[DFT (r2SCAN)] amorphous InGaZnO4, O atom (bonded to 1 In, 2 Ga and 1 Zn; 3.50 Å from the defect) at interstitial H (charge +1; as a hydroxyl; nearest metals Zn at 2.2 Å, Zn at 2.4 Å, Zn at 2.7 Å, In at 2.7 Å and In at 2.9 Å) (remark: not checked against measurements; a learned potential made the glass; without the cell's charged background, about 0.2 eV higher per unit of positive charge; with the core hole its sign may differ): initial-state O 1s binding-energy shift (relative to its element's mean in the defect-free film) = 0.20 eV, initial-state O 1s binding-energy shift (relative to the same atom without the defect) = 0.45 eV